Computed values

## CsCl-type OsAl
SevenNet-l3i5 (machine-learned potential) results
mean atomic volume: 13.8 A^3/atom

## Ge4SSe3 (space group P2_1, No. 4), Sb_Ge center (site 4 of 4), 1-in-16 replacement
LDA results
remark: doubtful: it includes the strain energy of another functional's geometry
energy of substitution: 0.67 eV

## Cd7HgS7Se (space group R3m, No. 160), neutral Vac_S center (site 3 of 7), supercell size: 48 atoms
r2SCAN results
average outward displacement of the defect's nearest neighbors: -0.277 Å
largest displacement of a host atom: 0.620 Å

## Ba4Mg5Y(110) surface (space group P4/mmm, No. 123), film thickness 8.7 Å
r2SCAN results
nearest-neighbor distance averaged over all atoms: 3.532 Å
distance between the top and bottom atomic planes of the slab: 6.429 Å
separation of the closest pair of atoms: 3.158 Å